First-principles data

Q: What does MACE-MPA-0 (machine-learned potential) give for Ru₃Rh₃Al₂ (#47)?
A: The volume per atom is 14 A^3/atom.

Q: What does SevenNet-0+D3(BJ) (machine-learned potential) give for C₂H₁₂F₆N₆Ti (#12) (+2.4% isotropic strain within the (001) plane)?
A: The volume per atom is 10 A^3/atom.

Q: What does HISS give for Ta5W4Ni (P4/mmm)?
A: The volume per atom is 16 A^3/atom.

Task: estimate the r²SCAN result for Pb2Hg2SeTe3 (R-3m).
Answer: volume per atom 30 A^3/atom